Calculated properties

Formula & Space group & Theory & m_e* [m₀] \\
\hline
CaGeSeO6 & P312 & r2SCAN & 0.58 \\
Pb3S2Br2 & C2/m & MS1 & 0.34 \\